Computed values

polar orthorhombic (Pca2_1) Hf0.5Zr0.5O2, Al on 6.25% of cation sites, compensating O vacancies on 1.56% of O sites, uncompensated O vacancies on 1.56% of O sites, zero stress, one Hf15Zr15Al2O62 special quasirandom structure (SQS) by DFT-PBEsol (remark: not checked against measurements) → Hill bulk modulus 196 GPa, Hill shear modulus 88 GPa
indium-doped ZrO2 in the polar Pca2_1 phase, In on 12.5% of cation sites with compensating V_O on 3.12% of O sites, zero stress, one Zr28In4O62 special quasirandom structure (SQS) by DFT (LDA) (remark: not checked against measurements) → Hill bulk modulus 208 GPa, Hill shear modulus 90 GPa
yttrium-doped ZrO2 in the polar Pca2_1 phase, Y on 18.8% of cation sites with compensating V_O on 4.69% of O sites, zero stress, one Zr26Y6O61 special quasirandom structure (SQS) by r2SCAN+rVV10 (remark: not checked against measurements; the polar phase is strongly distorted; a more distorted form of the stress-free polar phase is lower) → Hill bulk modulus 195 GPa, Hill shear modulus 81 GPa
monoclinic HfO2, space group P21/c, doped with indium (6.25% of cation sites) and containing 1.56% compensating oxygen vacancies, zero stress, one Hf30In2O63 special quasirandom structure (SQS) by r2SCAN+rVV10 (remark: not checked against measurements) → Hill bulk modulus 193 GPa, Hill shear modulus 99 GPa